Simulation summary

antipolar orthorhombic (Pbca) ZrO2 doped with 12.5 cat.% Ga, charge-compensated by oxygen vacancies on 3.12% of the O sites, epitaxially strained to the (001) plane of the polar phase at 0% biaxial strain, in its own lowest-energy orientation, single Zr28Ga4O62 SQS by r2SCAN+rVV10 => mean qB(Ga) 2.00 e, mean qB(Zr) 2.68 e, mean qB(O) -1.34 e
rock salt-type GaN:Be,Ti (8.33% Be, 8.33% Ti, relative to all cations), relaxed lattice parameters and positions (zero stress), one Ga40Be4Ti4N48 SQS, no configurational averaging by r2SCAN+rVV10 => mean qB(Ga) 1.76 e, mean qB(Ti) 2.10 e, mean qB(Be) 1.74 e, mean qB(N) -1.78 e
wurtzite-type GaN with zinc substituted on 37.5% and tungsten on 12.5% of the cation sites, relaxed lattice parameters and positions (zero stress), one Ga24Zn18W6N48 SQS, no configurational averaging by r2SCAN+rVV10 => mean qB(Ga) 1.66 e, mean qB(Zn) 1.12 e, mean qB(W) 2.44 e, mean qB(N) -1.55 e
calcium and silicon co-doped GaN, hexagonal BN-like polymorph with planarity enforced, 16.7% and 16.7% of cation sites respectively, epitaxially strained to the (0001) plane of the wurtzite phase at -2% biaxial strain, single Ga32Ca8Si8N48 SQS by r2SCAN+rVV10 => mean qB(Ga) 1.60 e, mean qB(Ca) 1.47 e, mean qB(Si) 3.12 e, mean qB(N) -1.83 e
rock salt GaN with Li on 2.08% of the cation sites and Ti on 4.17% of the cation sites, stress-free, one quasi-random Ga45Ti2LiN48 cell by r2SCAN+rVV10 => mean qB(Ga) 1.76 e, mean qB(Li) 0.89 e, mean qB(Ti) 2.11 e, mean qB(N) -1.76 e